{"formula": "BaCl9Mg2Rb3", "sg": "P-3m1", "xc": "r2SCAN+rVV10", "V/N [Å³/atom]": 29.5}
{"formula": "CuGa5La", "sg": "P4/mmm", "xc": "r2SCAN meta-GGA", "V/N [Å³/atom]": 19.4}
{"formula": "Ni5VZn2", "sg": "I4/mmm", "xc": "r2SCAN meta-GGA", "V/N [Å³/atom]": 11.2}
{"formula": "NiOTi3", "sg": "Cmcm", "xc": "r2SCAN meta-GGA", "V/N [Å³/atom]": 12.6}
{"formula": "CuFeLa2N", "sg": "P4/mmm", "xc": "r2SCAN meta-GGA", "V/N [Å³/atom]": 20.2}
{"formula": "C12H10ClN3O4", "sg": "P-1", "xc": "r2SCAN+rVV10", "V/N [Å³/atom]": 9.8}
{"formula": "La2Mn2O7Ra", "sg": "I4/mmm", "xc": "r2SCAN+U", "V/N [Å³/atom]": 13.7}
{"formula": "AgC2O6Tl2", "sg": "C2/m", "xc": "r2SCAN meta-GGA", "V/N [Å³/atom]": 15.6}
{"formula": "TlCaMnBr6", "sg": "P-3", "xc": "r2SCAN+U+rVV10", "V/N [Å³/atom]": 31.6}
{"formula": "GaScZr", "sg": "P6_3/mmc", "xc": "r2SCAN meta-GGA", "V/N [Å³/atom]": 20.2}
{"formula": "C13H14N2O2", "sg": "P-1", "xc": "r2SCAN+rVV10", "V/N [Å³/atom]": 8.8}
{"formula": "AlGaHf2Ni4", "sg": "P-3m1", "xc": "r2SCAN meta-GGA", "V/N [Å³/atom]": 14.2}